First-principles data

| Formula | Functional | Remark | Result |
|---|---|---|---|
| isolated Pd adatom on free-standing graphene containing a Stone-Wales defect | RPBE on r²SCAN+rVV10 geometries | not checked against measurements; the highest hop lies on one face, not in the crossing; assumes that the spin changes freely | energy barrier for passing through the monolayer from the landing site 4.98 eV |
| gas-phase dissociative ionization e⁻ + BMe2(NMe2) → BMe(NMe2) + CH3⁺ + 2 e⁻ | B2GP-PLYP-D3(BJ)//ωB97X-D3(BJ) | not checked against measurements | minimum energy thermochemically required for the reaction at 0 K 14.01 eV |